DFT results

* thorium ruthenium germanide (ThRu2Ge2) in #139, +1.6% strain along the [110] axis, no transverse cell relaxation: PET-OMat-S (machine-learned potential) energy relative to the unstrained cell 4.269 meV/atom, uniaxial stress, positive in tension 4.455 GPa
* HfZrGe2O8 in #82, +3% (100) biaxial strain: MACE-MPA-0 (machine-learned potential) energy relative to the unstrained cell 20.09 meV/atom, mean in-plane stress, positive in tension 9.526 GPa
* intermetallic Mn2FeNi in #123, (100)-plane biaxial strain: +1.5%, cell clamped out of plane: MEAM (force field) energy relative to the unstrained cell 5.401 meV/atom, mean in-plane stress, positive in tension 4.640 GPa
* HgSiCSe, sheet, +6% biaxial strain in its plane: PET-OMAD-S (machine-learned potential) energy relative to the unstrained cell 68.56 meV/atom, mean in-plane stress, positive in tension 5.131 N/m
* Hf2Zr3O10 in I4/mmm, +3% biaxial strain in the (001) plane, other dimensions held: DFT-PBE (remark: doubtful) energy relative to the unstrained cell 35.74 meV/atom
* indium aluminum nitride (In3AlN4) in #12, uniaxial strain ∥ [001]: +1%: PET-OMAD-S (machine-learned potential) energy relative to the unstrained cell 0.677 meV/atom, uniaxial stress, positive in tension 1.825 GPa
* TaNbCN in #160, +1.5% (11-20) biaxial strain: PET-OMat-S (machine-learned potential) energy relative to the unstrained cell 8.206 meV/atom, mean in-plane stress, positive in tension 7.517 GPa
* lithium niobium osmium oxide (Li2NbOsO6) in #146, (0001)-plane biaxial strain: -2.4%, cell clamped out of plane: SevenNet-0 (machine-learned potential) energy relative to the unstrained cell 9.885 meV/atom, mean in-plane stress, positive in tension -6.515 GPa
* Nb2AsP in #44, +2% strain along the [001] axis, no transverse cell relaxation: SevenNet-0 (machine-learned potential) energy relative to the unstrained cell 3.750 meV/atom, uniaxial stress, positive in tension 3.375 GPa
* niobium ruthenium oxide (NbRu3O8) in #65, +1% (100) biaxial strain: SevenNet-l3i5 (machine-learned potential) energy relative to the unstrained cell 3.290 meV/atom, mean in-plane stress, positive in tension 4.532 GPa
* nitratine (sodium nitrate) in #167, -0.75% (11-20) biaxial strain: PET-OMAD-S (machine-learned potential) energy relative to the unstrained cell 0.247 meV/atom, mean in-plane stress, positive in tension -0.423 GPa
* tantalum tungsten molybdenum nitride (TaW3Mo2N6) in #156, -1.6% (0001) biaxial strain: PET-OMat-S (machine-learned potential) energy relative to the unstrained cell 9.539 meV/atom, mean in-plane stress, positive in tension -9.557 GPa